[r²SCAN+rVV10] Pm-3m NiAl(110) on F-43m BAs(110) (remark: this method failed a lab check: work of separation): work of separation W_sep = 2.01 J m-2
[r²SCAN+rVV10] fluorite CaF2(111) on β-TeO3(0001), lattice match 2: work of separation W_sep = 0.327 J m-2, closest atomic contact across the interface = 2.29 angstrom, interface dipole = -0.156 eV
[r²SCAN+rVV10] c-BN(110) on cubic Ge(110), lattice match 4: work of separation W_sep = 0.566 J m-2, closest atomic contact across the interface = 1.94 angstrom, interface dipole = 0.304 eV
[r²SCAN+rVV10] cubic YH2(111) on rhombohedral Bi2Se3(0001): closest atomic contact across the interface = 2.77 angstrom, interface dipole = -1.71 eV
[r²SCAN with HSE06 band edges] Al3Ir/amorphous Al2O3 (remark: a learned potential made the glass; doubtful): hole injection barrier = 4.65 eV
[r²SCAN] amorphous Ta0.8Al0.2O2.3/GaN (remark: a learned potential made the glass): ρ (insulator) = 6.38 g/cc, ion-clamped dielectric constant of the insulator = 3.74
[r²SCAN+rVV10 with HSE06 band edges] trigonal HfSe2(0001) covered by antifluorite Ir2P(111) (remark: this method failed a lab check: a barrier's change between two metals on one substrate): electron injection barrier = 0.160 eV, hole injection barrier = 0.839 eV
[r²SCAN] TaNiSi [Pnma]: mass per unit volume = 11.19 g/cc, formation energy with respect to competing phases = -48 meV/atom, E_coh = 6.47 eV/atom, DOS at the Fermi level = 0.53 per eV per atom
[HSE06 with spin–orbit coupling] junction between GaAs and In0.5Al0.5As0.5625P0.4375 grown on In0.5Al0.5As0.5625P0.4375(001): CBO (In0.5Al0.5As0.5625P0.4375 − GaAs) = 0.421 eV, VBO (GaAs − In0.5Al0.5As0.5625P0.4375) = 0.530 eV, computed Eg(GaAs) = 0.951 eV, computed Eg(In0.5Al0.5As0.5625P0.4375) = 1.90 eV
[r²SCAN+rVV10 with HSE06 band edges] P-6m2 WN(0001) on Fm-3m CaF2(111) (remark: this method failed a lab check: a barrier's change between two metals on one substrate): electron injection barrier = 3.32 eV, hole injection barrier = 6.18 eV
[r²SCAN+rVV10 with HSE06 band edges] perovskite LaRhO3(100) grown on orthorhombic LaGaO3(100): VBO (LaRhO3 − LaGaO3) = 1.56 eV, CBO (LaRhO3 − LaGaO3) = -1.79 eV
[r²SCAN] Pt3Ru/amorphous ZrO2 (remark: a learned potential made the glass): work function of the separated electrode = 5.17 eV, unrelaxed work of separation = 1.72 J m-2
[r²SCAN+rVV10] Pbcn CaNb2O6(100) on Pn-3m Cu2O(111): work of separation W_sep = 0.993 J m-2, closest atomic contact across the interface = 1.90 angstrom, interface dipole = -3.35 eV
[r²SCAN+rVV10 with HSE06 band edges] F-43m BeSe(100) on Fm-3m MgS(100): VBO (BeSe − MgS) = 0.957 eV, CBO (BeSe − MgS) = 0.458 eV
[r²SCAN+rVV10] Fd-3m HfMo2(110) on F-43m ScPtSb(110) (remark: this method failed a lab check: work of separation): work of separation W_sep = 3.24 J m-2
[r²SCAN+rVV10] β-PbF2(111) on cubic Si(111): closest atomic contact across the interface = 1.67 angstrom